Task: estimate the HSE result for Zn on Sn's site in rutile SnO2 in P42/mnm (charge +2, spin 2, about C2v symmetry, nucleus: Sn with 6 O at 2.02 to 2.19 Å, 3.72 Å from the atom with the most spin, mean of 4 alike) (remark: a lower, rearranged state exists; the isotropic part lacks core polarization).
Answer: smallest-magnitude principal value of the ¹¹⁹Sn hyperfine tensor 28.1 MHz, intermediate-magnitude principal value of the ¹¹⁹Sn hyperfine tensor 29.6 MHz and principal ¹¹⁹Sn hyperfine coupling constant of largest magnitude 32.7 MHz

Task: estimate the HSE result for the Si–P complex (SiIn–PIn) in zinc-blende InP (ground-state configuration in each charge state).
Answer: lowest diagonal component of the elastic dipole tensor in its principal axes, for charge state +1 and a Fermi level at the valence band edge (positive if it swells the crystal) -17.9 eV, middle eigenvalue of the elastic dipole tensor, charge state +1, EF at the valence band maximum (positive for lattice expansion) -16.6 eV and most positive principal value of the elastic dipole tensor for charge state +1, Fermi level pinned at the VBM (positive for an expansive defect) 1.6 eV

Q: What does G0W0@ωB97X-D3(BJ)//ωB97X-D3(BJ) give for gaseous Ru(acac)2(CO) (name: bis(acetylacetonato)(carbonyl)ruthenium) (remark: not checked against measurements)?
A: The vertical ionization energy from occupied level 25 (counted from the HOMO, degenerate levels as one) is 16.4 eV, the vertical ionization energy from occupied level 26 (counted from the HOMO, degenerate levels as one) is 17.1 eV, the vertical ionization energy from occupied level 27 (counted from the HOMO, degenerate levels as one) is 17.9 eV, the vertical ionization energy from occupied level 28 (counted from the HOMO, degenerate levels as one) is 18.2 eV, the vertical ionization energy from occupied level 29 (counted from the HOMO, degenerate levels as one) is 19.2 eV and the vertical ionization energy from occupied level 30 (counted from the HOMO, degenerate levels as one) is 22.5 eV.

Task: estimate the HSE06//r2SCAN+rVV10 result for initially bare hexagonal La2O3(0001), after adsorbing 1.7 HCl per nm² (1.20 nm² cell).
Answer: valence band edge of the top half of the slab, referenced to the vacuum level -6.61 eV and conduction band edge of the slab's upper half on the absolute (vacuum) scale -1.57 eV

Q: What does RPBE at r2SCAN's lattice give for the vacancy–Si complex (VO–SiHf) in HfZrO4 in Pc (polar orthorhombic phase, Hf and Zr in alternate (001) planes, charge -1, at a 3-fold site of O, C1 symmetry, atom: the defect's Si, with 2 O as neighbours)?
A: The Einstein frequency along the stiffest axis (all other atoms fixed) is 430 cm-1.

Q: What does r2SCAN+rVV10 give for the ligand transfer F* + BCl3 → Cl* + BFCl2, which hands Cl to a top Al atom (originally bonded to 5 F) on amorphous AlF3 (1.39 nm² cell) (remark: this method missed its lab check on barriers; one site of one small amorphous model; the barrier may be largely the molecule's release from another site)?
A: The activation barrier relative to the adsorbed state is 0.57 eV, the transition-state energy relative to the separated reactants is -0.15 eV, the energy barrier of the back reaction from the adsorbed products is 0.84 eV and the overall barrier including desorption (largest rise from any state to a later one) is 0.70 eV.

Q: What does DD-r2SCAN give for C incorporated on the Al sublattice (CAl) in wurtzite AlN (total spin moment of 0 μB in the -1 charge state and 1 μB in the -2 charge state, with a metastable structure in the -1 charge state) (remark: it has rearranged away from the named sites; one charge is never the lowest (negative U); one vibration describes it poorly; such values missed their lab check)?
A: The dimensionless Huang–Rhys coupling constant S for the defect relaxing in charge state -1 from its charge -2 geometry is 22, the effective mode energy in charge state -1, one-dimensional -1/-2 configuration coordinate is 68 meV and the effective mode energy in charge state -2, one-dimensional -1/-2 configuration coordinate is 42 meV.

Task: estimate the rev-vdW-DF2//r2SCAN+rVV10 result for the etch step (*Ge)GeCl3 → *GeCl + GeCl2(g) (GeCl2 leaving; once the site has reacted with 2 HCl) on H/Ge(100)-(2×1) with H-Ge-Ge-H dimers (1.28 nm² slab model) (remark: r2SCAN+rVV10 missed its lab check on barriers; may include the relief of strain in an etched pit).
Answer: energy barrier for the back reaction from the adsorbed product complex 0.26 eV

Q: What does HSE06-D3(BJ)//r2SCAN+rVV10 give for the reaction Cu* + 2 Cl* + 2 HNMe2(g) → Cu vacancy + Cu(NMe2)2(g) + 2 HCl(g) at a top Cu atom (originally bonded to 4 Cl) on (001) surface of CuCl2 (A = 1.67 nm² per surface cell) (remark: r2SCAN+rVV10 missed its lab check on which materials etch; a lower magnetic state may exist; its electronic state is in doubt)?
A: The overall reaction energy per removed atom is 4.98 eV.

Q: What does GGA-PBEsol give for the band of the twist of NH2 bonded to two Hf (mixed with the wag of NH2 bonded to two Hf; one mode per cell) at the reacting site after the step N-H* + HfCl4 → N-HfCl3* + HCl on aminated monoclinic HfO2(001), with 3.8 bridging NH2 and 3.8 bridging OH per nm² (1.1 nm² cell) (remark: not checked against measurements; the product may have lower forms; rough, from few k-points)?
A: The infrared band strength per cell, summed over the two in-plane axes is 2.9 km/mol.

Q: What does r2SCAN with HSE06 band edges give for Re on Ta's site in ferroelectric LiTaO3 in R3c (with the pure elements as reservoirs) (remark: not checked against measurements)?
A: The formation energy (EF = Eg/2) is 4.98 eV and the thermodynamically stable charge state at EF = E_VBM + Eg/2 is 2 e.

Task: estimate the r²SCAN result for an O atom (bonded to 3 In at 2.08 to 2.17 Å) in a-In–Ga–Zn–O with cation ratio In:Ga:Zn = 3:1:1 (melt-quench model no. 5, without defects) (remark: such values missed their lab check; a learned potential made the glass).
Answer: ¹⁷O quadrupole coupling constant (C_Q) 4.99 MHz and quadrupolar asymmetry 0.47

Task: estimate the ωB97M-V//r2SCAN+rVV10 result for the reaction Ti(Me2amd)2* + 2 F* → Ti vacancy + TiF2(Me2amd)2(g) (Me2amd = N,N'-dimethylacetamidinate) at a top Ti atom (originally bonded to 4 O and 2 F) on fluorinated anatase TiO2(101) at 10.3 F/nm² (A = 1.16 nm² per surface cell) (remark: not checked against measurements; a state may be metastable).
Answer: desorption energy of the volatile etch product 3.76 eV

Q: What does RPBE on r2SCAN geometries give for Au migration by the interstitial mechanism in ZrB2 in P6/mmm (remark: not checked against measurements; may not be converged with the cell's size; a lower path may be missing)?
A: The transition-state solution energy of Au, highest saddle, vs. elemental bulk Au is 13.36 eV.

Task: estimate the r2SCAN + harmonic transition-state theory result for a Si₂Ge≡Ge• centre near the SiO2/relaxed Si0.5Ge0.5(001) interface (0.5 Å into the Si0.5Ge0.5 from interface 2, total charge +1, reaction: Ge-H + H in a bond of the channel → bare Ge + H2) (remark: one path at one site in one model; the reactants have a lower arrangement; only H's modes are counted; no tunnelling; the same calculation in HSE06 missed its lab check).
Answer: KIE (kH/kD) of the forward reaction at 125 °C 2.7 and KIE (kH/kD) of the forward reaction at 400 °C 1.9

Q: What does harmonic transition-state theory on rev-vdW-DF2 give for the surface reaction CH2C(C)NCCHN_ads → CHC(C)NCCHN_ads + H_ads on CoSi2(110), Co/Si termination (remark: this method missed its lab check on barriers)?
A: The lg(k_fwd/s⁻¹) at 200 °C is 8.1, the lg(k_fwd/s⁻¹) at 300 °C is 9.0, the lg(k_fwd/s⁻¹) at 400 °C is 9.6 and the log10 of the reverse rate constant in s⁻¹ at 300 °C, per site at unit coverages is 10.0.

Q: What does r²SCAN give for Sc in bcc Mo (at the Σ3 (110) twist GB) (taking the place of molybdenum atoms, 2.37 solute atoms per square nanometre) (remark: the solute's site lies off the boundary plane; the solute changed the boundary's structure)?
A: The shortest scandium-molybdenum distance is 2.71 Å, the Sc solute Bader net charge is 1.35 e and the normal expansion relative to the clean grain boundary is 0.05 Å.

Q: What does HSE06 on r2SCAN geometries give for an O atom (bonded to 3 Ga; 2.84 Å from the defect) at an O vacancy holding two H (charge 0; as two H on metals; the missing O was bonded to 3 Ga; nearest metals Ga at 1.9 Å, Ga at 2.3 Å, Ga at 2.4 Å, Ga at 2.9 Å and Ga at 3.0 Å) in non-crystalline In-Ga oxide of metal composition In:Ga = 1:2 (remark: such values missed their lab check; a learned potential made the glass)?
A: The ¹⁷O quadrupole coupling constant (C_Q) is 6.53 MHz.

Task: estimate the r2SCAN+rVV10 with HSE06 band edges result for vanadium incorporated on the Ge sublattice in Ge4Se3S in P-1 (ordered alloy, Wyckoff 2i, coordinated by 1 S and 2 Se at an average distance of 2.53 Å, most favourable growth limit, chemical potentials relative to the elemental phases of -2.26 eV (V) and 0 eV (Ge)) (remark: the defect may not keep this charge in a larger cell; not checked against measurements).
Answer: defect formation energy at the valence band maximum (q = -1) 2.95 eV

Q: What does r2SCAN+rVV10 give for (0001)-oriented wurtzite AlN between shorted (111)-oriented aluminum electrodes (8 cation planes thick, fcc Al strained to fit the film, abrupt single-domain model, polarized from bottom to top, with one N vacancy in the layer of cation plane 4 from the bottom, one per 58 Å², neutral cell, planes counted from the interface that the polarization points away from) (remark: not checked against measurements; an electrode reconstructed)?
A: The mean Bader charge per cation in cation plane 1 is 2.40 e, the mean Bader charge per cation in cation plane 2 is 2.40 e, the mean Bader charge per cation in cation plane 3 is 2.37 e, the mean Bader charge per cation in cation plane 4 is 2.19 e, the mean Bader charge per cation in cation plane 5 is 2.40 e and the mean Bader charge per cation in cation plane 6 is 2.40 e.

Task: estimate the r2SCAN ΔSCF on r2SCAN+rVV10 geometries result for a surface Ti atom (bonded to 8 Si, and to N and Zr of the adsorbate; 0.2 Å above the adsorbate-free surface's top heavy atom) beside reacted ZrCp(NMe2)3 (split into C9H17N2Zr (on Si and Ti) and C2H6N (on Ti)) on bare TiSi2 (001) substrate (C54 phase) (surface concentration Γ = 0.64 nm⁻²) (remark: its lab check passed, but had no case like this; the thin slab distorts; the surface is metastable, as it has a lower form; its calibration, in a metal, may not carry over; other products may be lower).
Answer: Ti 2p3/2 binding energy (referenced to the Fermi level, calibrated to one measured line) 454.29 eV

Q: What does ωB97M-V/SMD//B3LYP-D4 give for Si-N bond breaking by F⁻(aq) in SiCN modeled as a SiF3-NHSi(CH3)3 cluster (microsolvated by 3 extra waters, 1 mol/L etchant, associative route) (remark: this method missed its lab check; the change with temperature is unreliable; ωB97M-V's Si-N barriers are far below those from measured etch rates)?
A: The Δ‡G at 80 °C (greatest increase from the reactants or any preceding local minimum) is 47.9 kJ/mol and the lg(k/s⁻¹) per bond from Eyring theory at 80 °C and c(etchant) = 1 mol/L is 5.8.

Q: What does PBE0-D3(BJ)//ωB97X-D3(BJ) give for the gas-phase dissociative electron attachment e⁻ + W(CO)4(NMe3) → W(CO)3(NMe3)⁻ + CO (remark: not checked against measurements)?
A: The thermodynamic threshold (T = 0 K) is 1.01 eV.

Q: What does ωB97M-V/SMD//B3LYP-D4 give for the first transition state in the aqueous cleavage of the Sn-O bond of Sn(OH)3-OSn(OH)3 (a cluster model of SnO2) by oxalic acid (3 further explicit waters, etchant at 1 mol/L, a path on which the metal first binds the new group; at this point: Sn-O forms)?
A: The Wiberg bond index of the Sn–O bond to the leaving group is 0.43, the IAO charge on the central Sn atom is 1.98 e, the IAO charge q(O) of the leaving atom is -0.84 e and the WBI(Sn–O, forming) is 0.04.

Task: estimate the r²SCAN result for an In atom (with a share of the trapped electrons; neighbours O at 2.08, 2.16, 2.24 and 2.35 Å; nearest metal Ga at 2.70 Å; 2.13 Å from the defect) at an O vacancy with one H 3.8 Å away (charge -1; as H on metal; the missing O was bonded to 3 Ga; the metals nearest to the vacant site are Ga at 1.4 Å, In at 2.1 Å, Zn at 2.4 Å, Ga at 3.3 Å and Ga at 3.4 Å) in a-In–Ga–Zn–O with cation ratio In:Ga:Zn = 1:3:2 (remark: not checked against measurements; a learned potential made the glass; metals trap two of the electrons, and in HSE06 such forms are almost never as stable as charge +1; without the cell's charged background, about 0.2 eV higher per unit of positive charge; with the core hole its sign may differ).
Answer: In 1s XPS binding energy shift (initial-state approximation) referenced to the mean of all In sites in the defect-free film 0.20 eV and In 1s binding energy shift in the initial-state approximation, relative to the same atom without the defect 0.02 eV

Q: What does HSE06 on r2SCAN geometries give for an O atom (of a hydroxyl; neighbours Zn at 1.99 Å (which has 4 O), Zn at 2.04 Å (4 O), Zn at 2.16 Å (5 O); H at 1.024 Å; 1.02 Å from the defect) at interstitial H (charge +1; as a hydroxyl; nearest metals Zn at 2.2 Å, Zn at 2.4 Å, Zn at 2.5 Å, Zn at 2.6 Å and Zn at 3.0 Å) in non-crystalline In-Zn oxide of metal composition In:Zn = 1:5 (remark: such values missed their lab check; a learned potential made the glass; includes a lasting rearrangement of the glass; the sign means little, as η is near 1)?
A: The ¹⁷O quadrupole coupling constant (C_Q) is 2.86 MHz and the quadrupolar asymmetry is 0.90.

Task: estimate the optB88-vdW//rev-vdW-DF2 result for the reaction SiHCl2* → SiCl2* + H* on Rh(100) (remark: not checked against measurements).
Answer: reaction energy for separately adsorbed reactants and products -0.72 eV

Q: What does r²SCAN give for the Mg–Mg complex (MgB–MgB) in h-BN in P63/mmc (at the experimental lattice parameters, charge state 0) (remark: such values missed their lab check)?
A: The N 1s BE shift vs. defect-free bulk in the initial-state approximation (single atom 3.5 Å from the defect centre, higher-valued of 2 environments at this distance) is 1.04 eV and the ΔEB(N 1s) w.r.t. perfect bulk (initial-state approx., 1 atom, 3.6 Å from defect center) is 0.90 eV.

Task: estimate the ωB97M-V on a saddle from the learned potential OrbMol-v2 result for the gas-phase oxidative addition CuCp + HCl → CuHCpCl (remark: not checked against measurements; DFT didn't confirm this saddle).
Answer: relative electronic energy ΔE of the singlet TS (separated reactants as zero) -13.2 kJ/mol

Task: estimate the r2SCAN+rVV10 on rescaled rev-vdW-DF2 geometries result for S in place of one Ti atom 4.5 Å below the Ti(0001) surface (remark: the same calculation in rev-vdW-DF2 missed its lab check on pure metals; magnetic, but relaxed without spin).
Answer: energy to replace one titanium atom with sulfur, using gaseous H2S minus H2 as the source and solid titanium as the sink -1.35 eV

Q: What does r²SCAN give for an O atom (bonded to 3 In and 2 Zn; 3.43 Å from the defect) at interstitial H (charge +1; as a hydroxyl; nearest metals Zn at 2.5 Å, In at 2.6 Å, In at 2.6 Å, In at 3.3 Å and Zn at 3.4 Å) in amorphous In-Ga-Zn oxide (In:Ga:Zn = 4:1:1) (remark: not checked against measurements; a learned potential made the glass; without the cell's charged background, about 0.2 eV higher per unit of positive charge; with the core hole its sign may differ)?
A: The O 1s XPS binding energy shift (initial-state approximation) referenced to the mean of all O sites in the defect-free film is -0.44 eV and the O 1s binding energy shift in the initial-state approximation, relative to the same atom without the defect is 0.03 eV.

Task: estimate the TASK on r2SCAN geometries result for Zn2SnO4 (P4122) with a 3.12% Zr fraction on the Zn sublattice (7.7×10²⁰ cm⁻³) (neutral dopants periodically arranged on sites of symmetry 2 with 6-fold oxygen coordination, undoped lattice constants from r2SCAN, SOC omitted) (remark: not checked against measurements; another form is close in energy, and other methods may prefer it).
Answer: impurity scattering potential for electrons (rms matrix element times cell volume) at q = 0.63 Å⁻¹ and 1.11 eV from the conduction band edge 67 eV Å³